Crystal & Symmetry & Theory & Calculated E$_g$^SOC [eV] \\
\hline
IrFe$_8$ & I4/mmm, no. 139 & r²SCAN & 0.00 \\